Calculated properties

| Crystal | System | Functional | Remark | Result |
|---|---|---|---|---|
| amorphous In2O3 | O atom (bonded to 4 In; 2.34 Å from the defect) at interstitial H (charge +1; as a hydroxyl; nearest metals In at 2.5 Å, In at 2.6 Å, In at 2.6 Å, In at 3.0 Å and In at 3.4 Å) | HSE06 on r2SCAN geometries | such values missed their lab check; a learned potential made the glass; the sign means little, as η is near 1 | ¹⁷O NMR quadrupolar coupling parameter C_Q -1.30 MHz |
| a-InGaO (In:Ga = 2:1) | O atom (bonded to 2 In and 2 Ga; 2.58 Å from the defect) at an O vacancy (charge +2; the missing O was bonded to 2 In and 1 Ga; nearest metals Ga at 2.6 Å, In at 2.6 Å, In at 2.8 Å, In at 3.2 Å and In at 3.4 Å) | LAK on r2SCAN geometries | such values missed their lab check; a learned potential made the glass; includes a lasting rearrangement of the glass; the sign means little, as η is near 1 | ¹⁷O NMR quadrupolar coupling parameter C_Q 1.90 MHz |
| non-crystalline InGaZnO<sub>4</sub> formed by cooling at 3 kelvin per picosecond | O atom (bonded to 1 In and 2 Ga; 2.95 Å from the defect) at an O vacancy (charge +2; the missing O was bonded to 2 In and 1 Ga; nearest metals Ga at 2.3 Å, In at 2.5 Å, Zn at 2.6 Å, In at 2.9 Å and Zn at 3.2 Å) | r²SCAN | such values missed their lab check; a learned potential made the glass; includes a lasting rearrangement of the glass | ¹⁷O NMR quadrupolar coupling parameter C_Q 5.04 MHz; η (EFG) 0.28 |
| amorphous In-Ga-Zn-O (In:Ga:Zn = 2:3:1) | O atom (bonded to 1 In, 2 Ga and 1 Zn; 3.92 Å from the defect) at an O vacancy with one H 6.0 Å away (charge -1; as H on metal; the missing O was bonded to 1 In and 2 Ga; the metals nearest to the vacant site are In at 2.0 Å, Zn at 2.3 Å, Ga at 2.5 Å, Ga at 3.0 Å and In at 3.1 Å) | LAK on r2SCAN geometries | such values missed their lab check; a learned potential made the glass; it may ionize in a larger cell; metals trap two of the electrons, and in HSE06 such forms are almost never as stable as charge +1 | ¹⁷O NMR quadrupolar coupling parameter C_Q -2.92 MHz |
| amorphous In-Ga oxide (In:Ga = 1:5) | O atom (bonded to 1 In and 2 Ga; 3.33 Å from the defect) at an O vacancy holding one H (charge +1; as H on metal; the missing O was bonded to 1 In and 2 Ga; nearest metals Ga at 1.7 Å, In at 2.2 Å, Ga at 2.8 Å, Ga at 3.0 Å and Ga at 3.3 Å) | HSE06 on r2SCAN geometries | such values missed their lab check; a learned potential made the glass; includes a lasting rearrangement of the glass | ¹⁷O NMR quadrupolar coupling parameter C_Q 6.33 MHz |
| amorphous In-Ga-Zn-O (In:Ga:Zn = 1:3:6) | O atom (bonded to 1 In and 3 Zn; 3.37 Å from the defect) at an O vacancy holding one H (charge -1; as H on metal; the missing O was bonded to 1 Ga and 3 Zn; nearest metals Ga at 1.8 Å, Zn at 2.0 Å, Zn at 2.0 Å, Zn at 2.6 Å and In at 3.3 Å) | r²SCAN | such values missed their lab check; a learned potential made the glass; it may ionize in a larger cell; metals trap two of the electrons, and in HSE06 such forms are almost never as stable as charge +1; the sign means little, as η is near 1 | ¹⁷O NMR quadrupolar coupling parameter C_Q -1.42 MHz; η (EFG) 0.94 |
| amorphous In-Ga-Zn-O (In:Ga:Zn = 1:4:1) | O atom (neighbours Ga at 1.86 Å (which has 5 O), Ga at 1.86 Å (3 O); 3.15 Å from the defect) at an O vacancy (charge 0; the missing O was bonded to 3 Ga; nearest metals Ga at 1.5 Å, Ga at 1.7 Å, Ga at 2.5 Å, Ga at 3.3 Å and Ga at 3.5 Å) | HSE06 on r2SCAN geometries | such values missed their lab check; a learned potential made the glass | ¹⁷O NMR quadrupolar coupling parameter C_Q 6.75 MHz; η (EFG) 0.39 |
| amorphous In-Ga-Zn-O (In:Ga:Zn = 3:1:2) | O atom (bonded to 1 In, 1 Ga and 2 Zn; 3.05 Å from the defect) at an O vacancy holding one H (charge +1; as H on metal; the missing O was bonded to 1 In and 2 Zn; nearest metals Zn at 1.9 Å, Zn at 2.0 Å, In at 2.1 Å, In at 3.3 Å and Ga at 3.4 Å) | HSE06 on r2SCAN geometries | such values missed their lab check; a learned potential made the glass; the sign means little, as η is near 1 | ¹⁷O NMR quadrupolar coupling parameter C_Q 2.04 MHz |
| amorphous Ga-Zn oxide (Ga:Zn = 5:1) | O atom (bonded to 2 Ga and 1 Zn at 1.87 to 1.97 Å), defect-free, quenched sample 3 | HSE06 on r2SCAN geometries | such values missed their lab check; a learned potential made the glass | ¹⁷O NMR quadrupolar coupling parameter C_Q 5.96 MHz |
| amorphous In-Ga-Zn-O (In:Ga:Zn = 1:3:2) | O atom (bonded to 2 In and 1 Ga at 1.83 to 2.15 Å), sample 6, generated by quenching, no defect introduced | HSE06 on r2SCAN geometries | such values missed their lab check; a learned potential made the glass | ¹⁷O NMR quadrupolar coupling parameter C_Q 6.74 MHz |
| a-GaZnO (Ga:Zn = 1:1) | O atom (bonded to 2 Ga and 1 Zn; 2.51 Å from the defect) at an O vacancy holding one H (charge +1; as H on metal; the missing O was bonded to 1 Ga and 2 Zn; nearest metals Zn at 1.6 Å, Zn at 1.9 Å, Ga at 2.8 Å, Ga at 3.2 Å and Ga at 3.4 Å) | LAK on r2SCAN geometries | such values missed their lab check; a learned potential made the glass; includes a lasting rearrangement of the glass | ¹⁷O NMR quadrupolar coupling parameter C_Q 4.14 MHz |
| a-InGaO (In:Ga = 1:2) | O atom (bonded to 1 In and 2 Ga at 1.86 to 2.13 Å), sample 3, generated by quenching, no defect introduced | HSE06 on r2SCAN geometries | such values missed their lab check; a learned potential made the glass | ¹⁷O NMR quadrupolar coupling parameter C_Q 2.21 MHz |
| a-GaZnO (Ga:Zn = 1:5) | O atom (of a hydroxyl; neighbours Ga at 1.86 Å (which has 4 O), Zn at 2.05 Å (4 O); H at 0.983 Å; 0.98 Å from the defect) at interstitial H (charge -1; as a hydroxyl; nearest metals Ga at 2.4 Å, Zn at 2.4 Å, Zn at 2.8 Å, Zn at 3.0 Å and Zn at 3.1 Å) | LAK on r2SCAN geometries | such values missed their lab check; a learned potential made the glass; metals trap two of the electrons, and in HSE06 such forms are almost never as stable as charge +1; includes a lasting rearrangement of the glass | ¹⁷O NMR quadrupolar coupling parameter C_Q -5.98 MHz; η (EFG) 0.44 |
| amorphous In-Ga oxide (In:Ga = 3:1) | O atom (bonded to 3 In and 1 Ga; 3.00 Å from the defect) at an O vacancy with one H 3.6 Å away (charge -1; as H on metal; the missing O was bonded to 3 In and 1 Ga; the metals nearest to the vacant site are Ga at 1.3 Å, In at 1.7 Å, In at 2.6 Å, In at 2.6 Å and In at 3.7 Å) | r²SCAN | such values missed their lab check; a learned potential made the glass; metals trap two of the electrons, and in HSE06 such forms are almost never as stable as charge +1 | ¹⁷O NMR quadrupolar coupling parameter C_Q 2.91 MHz; η (EFG) 0.10 |
| amorphous In-Ga-Zn-O (In:Ga:Zn = 5:1:3) | O atom (bonded to 3 In and 1 Zn; 3.32 Å from the defect) at an O vacancy with one H 2.5 Å away (charge -1; as H on metal; the missing O was bonded to 2 In, 1 Ga and 1 Zn; the metals nearest to the vacant site are In at 1.8 Å, In at 1.9 Å, In at 2.7 Å, In at 3.3 Å and Ga at 3.6 Å) | r²SCAN | such values missed their lab check; a learned potential made the glass; it may ionize in a larger cell; metals trap two of the electrons, and in HSE06 such forms are almost never as stable as charge +1 | ¹⁷O NMR quadrupolar coupling parameter C_Q -1.91 MHz; η (EFG) 0.13 |
| amorphous In-Ga-Zn oxide (In:Ga:Zn = 4:1:1) | O atom (bonded to 4 In at 2.15 to 2.30 Å), defect-free, quenched sample 7 | r²SCAN | such values missed their lab check; a learned potential made the glass | ¹⁷O NMR quadrupolar coupling parameter C_Q -2.54 MHz; η (EFG) 0.63 |
| amorphous In-Ga-Zn oxide (In:Ga:Zn = 10:1:1) | O atom (bonded to 3 In and 1 Ga; 3.25 Å from the defect) at an O vacancy (charge +2; the missing O was bonded to 2 In and 1 Ga; nearest metals Ga at 1.3 Å, In at 2.4 Å, In at 2.5 Å, Zn at 2.9 Å and In at 3.3 Å) | r²SCAN | such values missed their lab check; a learned potential made the glass; includes a lasting rearrangement of the glass | ¹⁷O NMR quadrupolar coupling parameter C_Q -2.98 MHz; η (EFG) 0.38 |
| a-GaZnO (Ga:Zn = 2:1) | O atom (bonded to 2 Ga and 1 Zn; 3.26 Å from the defect) at an O vacancy (charge 0; the missing O was bonded to 3 Ga; nearest metals Ga at 1.3 Å, Ga at 1.8 Å, Ga at 2.9 Å, Zn at 3.4 Å and Ga at 3.5 Å) | LAK on r2SCAN geometries | such values missed their lab check; a learned potential made the glass; includes a lasting rearrangement of the glass | ¹⁷O NMR quadrupolar coupling parameter C_Q 5.10 MHz |
| a-InZnO (In:Zn = 1:2) | O atom (bonded to 2 In and 2 Zn; 3.74 Å from the defect) at an O vacancy holding two H (charge +2; as one H on metal and a hydroxyl; the missing O was bonded to 2 In and 1 Zn; nearest metals Zn at 1.9 Å, In at 2.0 Å, In at 2.0 Å, In at 3.2 Å and Zn at 3.9 Å) | LAK on r2SCAN geometries | such values missed their lab check; a learned potential made the glass | ¹⁷O NMR quadrupolar coupling parameter C_Q -2.21 MHz |
| amorphous In-Ga-Zn-O (In:Ga:Zn = 3:1:1) | O atom (bonded to 2 In and 1 Zn; 2.92 Å from the defect) at an O vacancy (charge +2; the missing O was bonded to 4 In; nearest metals In at 2.2 Å, In at 2.4 Å, In at 2.5 Å, In at 2.8 Å and Zn at 3.3 Å) | HSE06 on r2SCAN geometries | such values missed their lab check; a learned potential made the glass; includes a lasting rearrangement of the glass | ¹⁷O NMR quadrupolar coupling parameter C_Q 5.76 MHz |
| a-InZnO (In:Zn = 1:3) | O atom (bonded to 1 In and 3 Zn; 3.08 Å from the defect) at an O vacancy with one H 2.5 Å away (charge -1; as H on metal; the missing O was bonded to 1 In and 3 Zn; the metals nearest to the vacant site are Zn at 1.5 Å, Zn at 1.7 Å, In at 2.1 Å, Zn at 2.1 Å and Zn at 3.1 Å) | r²SCAN | such values missed their lab check; a learned potential made the glass; it may ionize in a larger cell; metals trap two of the electrons, and in HSE06 such forms are almost never as stable as charge +1 | ¹⁷O NMR quadrupolar coupling parameter C_Q -2.03 MHz; η (EFG) 0.76 |
| amorphous In-Ga-Zn oxide (In:Ga:Zn = 3:2:1) | O atom (bonded to 1 In, 1 Ga and 1 Zn at 1.89 to 2.09 Å), defect-free, quenched sample 5 | r²SCAN | such values missed their lab check; a learned potential made the glass | ¹⁷O NMR quadrupolar coupling parameter C_Q 5.42 MHz; η (EFG) 0.48 |
| amorphous In-Zn oxide (In:Zn = 2:1) | O atom (bonded to 4 In; 2.77 Å from the defect) at interstitial H (charge -1; as H on metal; nearest metals In at 1.8 Å, Zn at 2.2 Å, Zn at 2.5 Å, In at 2.7 Å and In at 3.0 Å) | LAK on r2SCAN geometries | such values missed their lab check; a learned potential made the glass; usually not the lowest form at this charge; includes a lasting rearrangement of the glass | ¹⁷O NMR quadrupolar coupling parameter C_Q 2.06 MHz |
| a-GaZnO (Ga:Zn = 1:2) | O atom (bonded to 1 Ga and 2 Zn; 3.34 Å from the defect) at an O vacancy (charge 0; the missing O was bonded to 1 Ga and 2 Zn; nearest metals Zn at 1.3 Å, Ga at 1.6 Å, Zn at 1.7 Å, Zn at 3.4 Å and Ga at 3.5 Å) | LAK on r2SCAN geometries | such values missed their lab check; a learned potential made the glass | ¹⁷O NMR quadrupolar coupling parameter C_Q 4.89 MHz |
| amorphous In-Ga-Zn-O (In:Ga:Zn = 5:1:6) | O atom (neighbours Zn at 1.99 Å (which has 4 O), Zn at 1.99 Å (3 O), Zn at 2.01 Å (4 O), In at 2.29 Å (6 O); 2.37 Å from the defect) at an O vacancy holding two H (charge 0; as two H on metals; the missing O was bonded to 4 Zn; nearest metals Zn at 1.9 Å, Zn at 1.9 Å, Zn at 1.9 Å, Zn at 2.2 Å and Ga at 3.5 Å) | LAK on r2SCAN geometries | such values missed their lab check; a learned potential made the glass | ¹⁷O NMR quadrupolar coupling parameter C_Q -2.00 MHz; η (EFG) 0.46 |
| amorphous In-Ga-Zn-O (In:Ga:Zn = 1:1:2) | O atom (bonded to 3 In at 2.02 to 2.15 Å), sample 7, generated by quenching, no defect introduced | r²SCAN | such values missed their lab check; a learned potential made the glass | ¹⁷O NMR quadrupolar coupling parameter C_Q 4.51 MHz; η (EFG) 0.45 |
| amorphous In-Ga-Zn-O (In:Ga:Zn = 2:1:1) | O atom (bonded to 2 In and 1 Ga; 2.61 Å from the defect) at interstitial H (charge -1; as H on metal; nearest metals In at 1.8 Å, In at 2.1 Å, In at 2.8 Å, Ga at 3.1 Å and In at 3.2 Å) | r²SCAN | such values missed their lab check; a learned potential made the glass; usually not the lowest form at this charge | ¹⁷O NMR quadrupolar coupling parameter C_Q 4.97 MHz; η (EFG) 0.21 |
| amorphous In-Ga-Zn oxide (In:Ga:Zn = 4:2:3) | O atom (bonded to 2 In and 2 Zn; 2.99 Å from the defect) at an O vacancy holding one H (charge -1; as H on metal; the missing O was bonded to 2 In and 2 Zn; nearest metals In at 1.7 Å, In at 2.1 Å, Zn at 2.3 Å, Zn at 2.3 Å and In at 3.2 Å) | r²SCAN | such values missed their lab check; a learned potential made the glass; metals trap two of the electrons, and in HSE06 such forms are almost never as stable as charge +1 | ¹⁷O NMR quadrupolar coupling parameter C_Q -0.77 MHz; η (EFG) 0.23 |
| amorphous In-Ga-Zn oxide (In:Ga:Zn = 2:1:3) | O atom (bonded to 2 In and 2 Ga; 3.54 Å from the defect) at interstitial H (charge +1; as a hydroxyl; nearest metals Zn at 2.4 Å, Zn at 2.5 Å, In at 2.5 Å, Ga at 2.7 Å and In at 2.7 Å) | HSE06 on r2SCAN geometries | such values missed their lab check; a learned potential made the glass; includes a lasting rearrangement of the glass | ¹⁷O NMR quadrupolar coupling parameter C_Q 3.00 MHz |
| a-InZnO (In:Zn = 1:5) | O atom (bonded to 4 Zn; 3.05 Å from the defect) at an O vacancy holding one H (charge -1; as H on metal; the missing O was bonded to 1 In and 3 Zn; nearest metals Zn at 1.9 Å, Zn at 2.0 Å, Zn at 2.1 Å, In at 2.6 Å and Zn at 3.1 Å) | LAK on r2SCAN geometries | such values missed their lab check; a learned potential made the glass; metals trap two of the electrons, and in HSE06 such forms are almost never as stable as charge +1 | ¹⁷O NMR quadrupolar coupling parameter C_Q -1.72 MHz |
| amorphous In-Zn oxide (In:Zn = 5:1) | O atom (bonded to 3 In and 1 Zn; 3.63 Å from the defect) at an O vacancy (charge 0; the missing O was bonded to 2 In and 2 Zn; nearest metals In at 1.6 Å, Zn at 1.9 Å, In at 2.2 Å, Zn at 2.7 Å and In at 3.8 Å) | r²SCAN | such values missed their lab check; a learned potential made the glass; it may ionize in a larger cell | ¹⁷O NMR quadrupolar coupling parameter C_Q 1.49 MHz; η (EFG) 0.63 |
| amorphous In-Ga-Zn-O (In:Ga:Zn = 2:1:2) | O atom (bonded to 2 In and 2 Ga at 1.91 to 2.38 Å), sample 7, generated by quenching, no defect introduced | HSE06 on r2SCAN geometries | such values missed their lab check; a learned potential made the glass | ¹⁷O NMR quadrupolar coupling parameter C_Q 3.27 MHz |